Calculated properties

When Mo₄TcO₁₄ [#156] is calculated with r²SCAN+U, the magnetisation with spins free to turn is 0.00 T and the net moment per magnetic atom with spins free to turn is 0.00 μB.

We ran r²SCAN+U on HTB-FeF₃ and found that its magnetisation with spins free to turn is 0.00 T and its net moment per magnetic atom with spins free to turn is 0.00 μB.